First-principles data

compound & system & method & remark & formation energy of a hydroxyl with two nearby trapped electrons at the most stable site in charge state -1 [eV] \\
\hline
hydrogen interstitial defect in a-In-Ga-O, In/Ga = 1/5 & N = 180 atoms, sample 6, EF − E_CBM = 0, with respect to ½H2 & HSE06 & a learned potential made the glass; not checked against measurements; includes a lasting rearrangement of the glass & 0.06 \\